Calculated properties

Formula; Space group; Case; Functional; Remark; Substitution energy [eV]
Ca2Mg3Y; P4/mmm, no. 123; In replacing Mg (14-fold site), substituted fraction x = 1/12; vdW-DF-cx; doubtful: it includes the strain energy of another functional's geometry; -1.14
BaCu4Se3; Cmcm, no. 63; As replacing Se (6-fold site), substituted fraction x = 1/12; N12; doubtful: it includes the strain energy of another functional's geometry; 0.71
In3Pd2Sr2; C2/m, no. 12; Cd replacing In (4-fold site), substituted fraction x = 1/12; vdW-DF2; doubtful: it includes the strain energy of another functional's geometry; -0.03
HfRh9Sc2; P4/mmm, no. 123; Zr replacing Sc, substituted fraction x = 1/8; HSE06; -; -0.44
hexagonal Si2Y; -; Sc replacing Y, substituted fraction x = 1/8; MS-B86bl; doubtful: it includes the strain energy of another functional's geometry; 0.63
Ag6Mo2O7F3Cl; P3m1; N substituting for O (site 2 of 3), 1 in 14; LDA; doubtful: it includes the strain energy of another functional's geometry; 3.33
AgAlSnSe4; Imma; Sb substituting for Se (next to 1 Ag, 2 Al and 1 Sn), 1 in 16; SevenNet-l3i5 (machine-learned potential); -; 1.21
Sc2GaAl3N6; P4mm; In substituting for Al (site 3 of 3), 1 in 12; r²SCAN+rVV10; -; 3.24
MgCu2SiS4; Pmn21; B substituting for Si, 1 in 4; r²SCAN; -; 1.36
Al2N7Sc2Y3; C2/m, no. 12; As replacing N (next to 3 Al and 3 Y), substituted fraction x = 1/21; LDA; doubtful: it includes the strain energy of another functional's geometry; 3.55
FeGa3; P4_2/mnm, no. 136; Ru replacing Fe, substituted fraction x = 1/8; HSE06; doubtful: it includes the strain energy of another functional's geometry; -2.21
Pd2Ge; P31m; Pt substituting for Ge (site 2 of 2), 1 in 9; HSE06; doubtful; 2.21
CdSe3Zn2; I-4m2, no. 119; Ag replacing Cd, substituted fraction x = 1/5; PBEsol; -; 1.65
ordered In0.5Ga0.5As0.5Sb0.5; P3m1, no. 156; Pb replacing In, substituted fraction x = 1/9; PBEsol; doubtful; 0.99
ordered Sn0.75Ge0.25S0.75Se1.25; P3m1, no. 156; In replacing Sn (site 2 of 3), substituted fraction x = 1/12; vdW-DF3-opt1; doubtful: it relaxed to a cell whose proportions differ from the given one's by over 8%; 0.30
Li2TaBiO6; R3; Ti substituting for Ta, 1 in 4; HSE06; doubtful: it includes the strain energy of another functional's geometry; 3.20
AlBeGaSe4; I-4, no. 82; Pb replacing Al, substituted fraction x = 1/8; PBEsol; -; 2.31
stannite-type Cu2HgSnTe4; -; W replacing Sn, substituted fraction x = 1/4; OFR2; doubtful: it includes the strain energy of another functional's geometry; 2.41
orthorhombic InS; Pnnm; Be substituting for S, 1 in 16; HSE06; doubtful: it includes the strain energy of another functional's geometry; 3.19
chalcopyrite CuGaSe2; -; Zr replacing Cu, substituted fraction x = 1/8; PBEsol; doubtful; 1.15
AlBi2O6Sc; P2_1/c, no. 14; Pb replacing Bi, substituted fraction x = 1/8; HSE06; doubtful: it includes the strain energy of another functional's geometry; 1.16
Ba5Sb4; P2_1/c, no. 14; Ra replacing Ba (site 1 of 3), substituted fraction x = 1/20; PBEsol; -; 0.34
AlN; Fm-3m, no. 225; Fe replacing Al, substituted fraction x = 1/16; PET-OMat-S (machine-learned potential); -; 3.46
AsBiCa2; P4/mmm, no. 123; Sn replacing Bi, substituted fraction x = 1/8; optB88-vdW; -; 0.33
tetragonal CdCu2GeSe4; -; Pb replacing Ge, substituted fraction x = 1/8; PBEsol; -; 0.58
ordered In0.75Al0.25Sb; I-42m, no. 121; Ga replacing In (site 2 of 2), substituted fraction x = 1/12; PBEsol; -; -0.04
Ge3Ti5; P6_3/mcm, no. 193; Pt replacing Ti (8-fold site), substituted fraction x = 1/20; SevenNet-0 (machine-learned potential); -; 0.42
rock salt SSc; Fm-3m, no. 225; As replacing Sc, substituted fraction x = 1/16; LDA; doubtful: it includes the strain energy of another functional's geometry; 6.33
CaO2Zn; Pnma, no. 62; Ag replacing Ca, substituted fraction x = 1/8; PBEsol; -; 6.84
AuNi3Sb4Sr2; C222, no. 21; Si replacing Sb (site 1 of 3), substituted fraction x = 1/12; r²SCAN+SOC; -; 0.22
Cd3Te7Zn4; P1, no. 1; As replacing Te (site 3 of 7), substituted fraction x = 1/14; PBEsol; -; 1.23
B2 AlIr; -; Sb replacing Ir, substituted fraction x = 1/16; LDA; doubtful: it includes the strain energy of another functional's geometry; 5.07